Relaxed structures from a DFT study of these cases:
- interstitial V in CoSi2 (Fm-3m)
- V on Co's site in CoSi2 (Fm-3m)
- V on Si's site in CoSi2 (Fm-3m)
- interstitial V next to a vacancy of Co in CoSi2 (Fm-3m)

They can include metastable forms and reference structures, such as a clean host or a free molecule. Learned potentials proposed many of the starting structures, and made any amorphous part.

A periodic cell (Co63Si128V), relaxed in r2SCAN:
192
Lattice="0 10.632 10.632 10.632 0 10.632 10.632 10.632 0" pbc="T T T"
Si 1.339 1.312 1.312
Si 3.98 3.979 1.322
Si 6.65 6.628 1.325
Si 9.361 9.24 1.392
Co 0.013 2.635 2.635
Co 5.313 2.661 2.661
Co 2.657 5.311 2.66
Co 7.978 5.318 2.659
Co 5.304 7.957 2.675
Si 3.98 1.322 3.979
Si 1.324 3.983 3.983
Si 3.989 3.99 3.99
Si 6.649 3.986 3.986
Si 3.978 6.637 3.995
Si 6.647 6.634 3.998
Si 9.315 6.647 3.985
Si 6.65 9.307 4.004
Si 9.295 9.308 4.012
Si 11.971 9.303 4.004
Si 9.295 11.956 4.012
Si 11.971 11.961 4.004
Co 2.657 2.66 5.311
Co 7.978 2.659 5.318
Co 0.002 5.316 5.316
Co 5.316 5.316 5.316
Co 2.657 7.972 5.321
Co 7.978 7.973 5.314
Co 5.318 10.632 5.32
Co 10.632 10.632 5.32
Co 7.978 13.291 5.314
Si 6.65 1.325 6.628
Si 3.978 3.995 6.637
Si 6.647 3.998 6.634
Si 9.315 3.985 6.647
Si 1.324 6.649 6.649
Si 3.989 6.641 6.641
Si 6.649 6.646 6.646
Si 9.306 6.646 6.646
Si 11.964 6.644 6.644
Si 11.964 9.303 6.646
Si 14.612 9.303 6.635
Si 11.964 11.961 6.646
Si 14.612 11.961 6.635
Si 9.306 14.618 6.646
Si 11.964 14.62 6.644
Si 3.98 9.31 6.653
Si 6.648 9.301 6.651
Si 9.304 9.301 6.651
Si 6.648 11.963 6.651
Si 9.304 11.962 6.651
Co 5.304 2.675 7.957
Co 2.657 5.321 7.972
Co 7.978 5.314 7.973
Co 0.013 7.997 7.997
Co 5.313 7.971 7.971
Co 10.637 7.972 7.972
Co 2.637 10.632 8
Co 7.976 10.632 7.975
Co 13.294 10.632 7.975
Co 18.616 10.632 8.007
Co 10.637 13.292 7.972
Co 7.978 15.95 7.973
Si 9.361 1.392 9.24
Si 17.199 9.225 9.225
Si 17.199 12.039 9.225
Si 6.65 4.004 9.307
Si 9.295 4.012 9.308
Si 11.971 4.004 9.303
Si 11.964 6.646 9.303
Si 14.612 6.635 9.303
Si 3.98 6.653 9.31
Si 6.648 6.651 9.301
Si 9.304 6.651 9.301
Si 1.339 9.319 9.319
Si 4.006 9.298 9.298
Si 6.647 9.301 9.301
Si 9.304 9.303 9.303
Si 11.96 9.304 9.304
Si 14.606 9.306 9.306
Si 4.006 11.966 9.298
Si 6.647 11.962 9.301
Si 9.304 11.961 9.303
Si 11.96 11.96 9.304
Si 14.606 11.958 9.306
Si 6.648 14.613 9.301
Si 9.304 14.613 9.301
Si 11.964 14.618 9.303
Si 14.612 14.629 9.303
Si 9.295 17.252 9.308
Si 11.971 17.26 9.303
Co 5.318 5.32 10.632
Co 10.632 5.32 10.632
Co 2.637 8 10.632
Co 7.976 7.975 10.632
Co 13.294 7.975 10.632
Co 18.616 8.007 10.632
Co 5.319 10.632 10.632
Co 10.631 10.632 10.632
Co 15.986 10.632 10.632
V 18.607 10.632 10.632
Co 2.637 13.263 10.632
Co 7.976 13.289 10.632
Co 13.294 13.288 10.632
Co 18.616 13.257 10.632
Co 5.318 15.943 10.632
Co 10.632 15.944 10.632
Si 11.971 19.951 11.944
Si 9.295 4.012 11.956
Si 11.971 4.004 11.961
Si 11.964 6.646 11.961
Si 14.612 6.635 11.961
Si 6.648 6.651 11.963
Si 9.304 6.651 11.962
Si 17.199 9.225 12.039
Si 4.006 9.298 11.966
Si 6.647 9.301 11.962
Si 9.304 9.303 11.961
Si 11.96 9.304 11.96
Si 14.606 9.306 11.958
Si 4.006 11.966 11.966
Si 6.647 11.962 11.962
Si 9.304 11.961 11.961
Si 11.96 11.96 11.96
Si 14.606 11.958 11.958
Si 17.199 12.039 12.039
Si 19.993 12.024 12.024
Si 6.648 14.613 11.963
Si 9.304 14.613 11.962
Si 11.964 14.618 11.961
Si 14.612 14.629 11.961
Si 17.282 14.636 11.957
Si 9.295 17.252 11.956
Si 11.971 17.26 11.961
Si 14.612 17.285 11.954
Co 7.978 5.314 13.291
Co 10.637 7.972 13.292
Co 2.637 10.632 13.263
Co 7.976 10.632 13.289
Co 13.294 10.632 13.288
Co 18.616 10.632 13.257
Co 10.637 13.292 13.292
Co 15.936 13.307 13.307
Co 13.289 15.952 13.292
Co 10.645 18.629 13.266
Co 15.945 18.603 13.293
Si 9.306 6.646 14.618
Si 11.964 6.644 14.62
Si 6.648 9.301 14.613
Si 9.304 9.301 14.613
Si 11.964 9.303 14.618
Si 14.612 9.303 14.629
Si 6.648 11.963 14.613
Si 9.304 11.962 14.613
Si 11.964 11.961 14.618
Si 14.612 11.961 14.629
Si 17.282 11.957 14.636
Si 9.306 14.618 14.618
Si 11.964 14.62 14.62
Si 14.609 14.627 14.627
Si 17.279 14.63 14.63
Si 19.947 14.617 14.617
Si 11.956 17.281 14.615
Si 14.621 17.273 14.622
Si 17.281 17.278 14.618
Si 14.612 19.942 14.611
Co 7.978 7.973 15.95
Co 5.318 10.632 15.943
Co 10.632 10.632 15.944
Co 10.634 15.948 15.948
Co 15.948 15.948 15.948
Co 13.289 18.604 15.943
Co 13.289 13.292 15.952
Si 9.295 9.308 17.252
Si 11.971 9.303 17.26
Si 9.295 11.956 17.252
Si 11.971 11.961 17.26
Si 14.612 11.954 17.285
Si 11.956 14.615 17.281
Si 14.621 14.622 17.273
Si 17.281 14.618 17.278
Si 14.609 17.269 17.269
Si 17.279 17.266 17.266
Si 19.947 17.279 17.279
Si 17.282 19.939 17.259
Co 10.645 13.266 18.629
Co 15.945 13.293 18.603
Co 13.289 15.943 18.604
Co 15.936 18.589 18.589
Si 14.612 14.611 19.942
Si 17.282 17.259 19.939
Si 19.993 19.872 19.872
Si 11.971 11.944 19.951
